Computed values

compound	case	theory	remark	result
GaN (P63mc) with Pb on 2.78% of the Ga sites (1.2×10²¹ cm⁻³)	periodic array of neutral dopants, at the undoped r2SCAN lattice, no spin-orbit coupling	LAK on r²SCAN geometries	not checked against measurements	doping-induced valence band edge shift (aligned at the host cores) 0.012 eV; valence-band-edge spectral weight after doping 92 %; fraction of the valence band edge state on lead 1.1 %; VB edge exchange splitting (minority spin minus majority spin) 0.055 eV
MgZnO2 (Pmc21) with 12.5% of the Zn sites occupied by Sn (2.6×10²¹ cm⁻³)	periodically doped ordered alloy, neutral impurities, r2SCAN cell parameters from before doping, excluding SOC	LAK on r²SCAN geometries	not checked against measurements; the host is distorted throughout the cell	doping-induced valence band edge shift (aligned at the host cores) -0.059 eV; valence-band-edge spectral weight after doping 75 %; fraction of the valence band edge state on tin 0.1 %
2H-WS2 (P63/mmc) with Sb on 1% of the S sites (3.7×10²⁰ cm⁻³)	bulk layered crystal, periodic array of neutral dopants, at the undoped r2SCAN+rVV10 lattice, no spin-orbit coupling	LAK on r²SCAN+rVV10 geometries	not checked against measurements	doping-induced valence band edge shift (aligned at the host cores) 0.050 eV; valence-band-edge spectral weight after doping 97 %; fraction of the valence band edge state on antimony 1.8 %; change in CBM energy due to doping, with the host atom cores as reference 0.006 eV; unfolded spectral weight of the conduction band minimum 98 %; Sb-projected weight of the conduction-band edge 0.4 %
AlN (P63mc) with S on 6.25% of the N sites (3.0×10²¹ cm⁻³)	periodic array of neutral dopants, at the undoped r2SCAN lattice, no spin-orbit coupling	TASK on r²SCAN geometries	not checked against measurements	doping-induced valence band edge shift (aligned at the host cores) -0.060 eV; valence-band-edge spectral weight after doping 96 %; fraction of the valence band edge state on sulfur 6.4 %; VB edge exchange splitting (minority spin minus majority spin) 0.031 eV